- cuprite Cu2O, substitutional nickel on the copper site (Ni_Cu), best-case growth conditions for incorporation, μ_Ni = -0.84 eV and μ_Cu = 0 eV with the elemental standard states as zero: r2SCAN with HSE06 band edges (remark: not checked against measurements) E_f(q = 0, EF = E_VBM) 1.21 eV, E_f(q = -1, EF = E_VBM) 2.89 eV, E_form (EF at midgap) 1.21 eV
- a-In–Ga–Zn–O with cation ratio In:Ga:Zn = 4:2:3, Zn atom (bonded to 4 O; 3.32 Å from the defect) at an O vacancy (charge 0; the missing O was bonded to 3 In and 1 Zn; nearest metals Zn at 1.8 Å, In at 2.1 Å, In at 2.6 Å, In at 2.7 Å and Ga at 3.1 Å): LAK on r2SCAN geometries (remark: such values missed their lab check; a learned potential made the glass) ⁶⁷Zn C_Q -15.3 MHz
- gas-phase dissociative ionization e⁻ + Pt(MeCp)Me → Pt(MeCp) + CH3⁺ + 2 e⁻: ωB97M-V//ωB97X-D3(BJ) (remark: not checked against measurements; a ground state's spin is unsure) minimum energy thermochemically required for the reaction at 0 K 12.64 eV
- gaseous IrO2(OH), name: hydroxodioxoiridium: ωB97M-V without VV10//ωB97X-D3(BJ) (remark: not checked against measurements) α_iso (static, electronic) 6.91 Å³
- amorphous Si3N4 with 4.3 NH2 and 4.3 NH per nm², Si atom (in C3H9Si; bonded to 3 C, and to N of the surface) of reacted SiHMe3 (split into C3H9Si (on N) and H (on Si)), coverage 0.86 per nm²: PBEsol ΔSCF on r2SCAN+rVV10 geometries (remark: its lab check passed, but had no case like this; one small patch, and a learned potential made the glass; the surface is metastable, as it has a lower form; other products may be lower) Si 2p3/2 XPS binding energy referred to the vacuum level of the surface before adsorption and calibrated to a single measured peak 104.70 eV, Si 2p3/2 CLS relative to the substrate component -0.41 eV
- short-circuited metal-insulator-metal stack (metal: Ir(110), insulator: wurtzite AlN(0001)), film thickness 8 cation planes, face-centered cubic iridium strained in-plane to match the film, atomically sharp interfaces, single-domain state: HSE06 band edges on the r2SCAN+rVV10 line-up (remark: this method missed its lab check) Φn (P pointing away from the interface) 3.43 eV, electron Schottky barrier height with polarization pointing toward the interface 2.89 eV, hole Schottky barrier height with polarization pointing away from the interface 2.22 eV, hole Schottky barrier height with polarization pointing toward the interface 2.76 eV
- Ag3 O1 (P-31m), at the r2SCAN equilibrium geometry: LAK + Boltzmann transport with a constant relaxation time (remark: the same calculation in r2SCAN missed its lab check on Hall coefficients for a constant mean free path; it has a gap, or nearly one, in some functional, so may be no metal; a component's sign depends on the scattering that is assumed) weak-field ordinary Hall coefficient at 295 K with the magnetic field along the a axis -151 ×10⁻¹⁰ m³/C, low-field ordinary Hall coefficient RH at 295 K for B ∥ c -88.5 ×10⁻¹⁰ m³/C, orientation-averaged normal Hall coefficient at 295 K (low field, negative for n-type conduction) -130 ×10⁻¹⁰ m³/C
- O-precovered Ru(0001) (0.25 ML, hcp sites, 2×2), surface Ru atom (bonded to 9 Ru, and to N of the adsorbate; 1.1 Å below the adsorbate-free surface's top heavy atom) beside intact adsorbed HNMe2, adsorbate coverage of 0.99 per nm²: r2SCAN ΔSCF on r2SCAN+rVV10 geometries (remark: its lab check passed, but had no case like this) binding energy Eb of the ruthenium 3d5/2 level with respect to the Fermi energy after calibration to one experimental line 279.67 eV, Ru 3d5/2 CLS relative to the substrate component -0.33 eV, initial-state contribution to the Ru 3d5/2 core-level shift relative to the substrate peak -0.30 eV, Ru 3d5/2 core-level shift from the substrate line (final-state part only) -0.03 eV
- B2 MgAg (Pm-3m), r2SCAN structure: r2SCAN + spin-orbit coupling vF (Fermi-surface average) 14.0 ×10⁵ m/s
- SiOCH, modeled as methylated amorphous SiO2 with 2.8 Si-CH3 and 1.4 OH per nm², reaction [C4H10O3Si]H* + Ru(EtCp)2 → [C4H10O3Si]Ru(EtCp)* + EtCpH (Ru(EtCp)2 = bis(ethylcyclopentadienyl)ruthenium) at a full inhibitor layer of butyltrihydroxysilane (bound by Si(nBu)(OH)3 → SiC4H11O3* + H*; 2.8 per nm²), less one molecule per cell,, 1.45 nm² surface unit cell: r2SCAN+rVV10 (remark: an unconfirmed saddle; one patch of a glass that a learned potential made; the slab may have a lower form) partial charge of the reacting O atom at the transition state from Bader analysis -1.44 e, partial charge of the reacting H atom at the transition state from Bader analysis 0.44 e, partial charge of the reacting Ru atom at the transition state from Bader analysis 0.75 e, partial charge of the reacting C atom at the transition state from Bader analysis -0.19 e
- Ge1 La1 Pt1 (I4_1md), at the r2SCAN equilibrium geometry: PBEsol Sharvin conductance per unit area through the (001) plane 0.264 ×10¹⁵ S/m², Sharvin conductance per unit area through the (100) plane 0.328 ×10¹⁵ S/m², Sharvin conductance per unit area through the (110) plane 0.368 ×10¹⁵ S/m², Sharvin conductance per unit area through the (101) plane 0.330 ×10¹⁵ S/m², Sharvin conductance per unit area through the (111) plane 0.366 ×10¹⁵ S/m²
- Ca-doped polar orthorhombic HfO2 (Pca2₁) with Ca on 3.12% of cation sites and charge-compensating vacancies on 1.56% of O sites, (001) film, -2% biaxial strain, Hf31CaO63 SQS cell, single domain, axis 1 = long axis, axis 3 ∥ P (fluorite reference): r2SCAN (remark: not checked against measurements) e33 -0.58 C/m², e31 -0.81 C/m², e32 -1.44 C/m², e15 -0.04 C/m², e24 0.71 C/m²